[PET-OMAD-S (machine-learned potential)] tetragonal ordered HgSe0.8Te0.2 (space group I-4m2, #119): wavenumber of the lowest-lying optical phonon at the Brillouin zone centre (negative if imaginary) = 11.45 1/cm
[DFT-LDA] rhombohedral K2CdSe2O6 (space group R-3m, #166) (remark: without LO-TO splitting): highest phonon wavenumber at q = 0 (without LO–TO splitting) = 816 1/cm
[DFT-LDA] HgS (space group P3221), on the lattice of HgSe (remark: doubtful: it relaxed to a cell whose proportions differ from the given one's by over 8%): computed energy band gap = 0.60 eV [measured: unstrained HgS (red HgS, P3121): band gap 2.1 eV]
[MACE-MPA-0 (machine-learned potential)] orthorhombic ordered In0.8Al0.2P (space group Imm2, #44), at 4 GPa: volume = 24.2 A^3/atom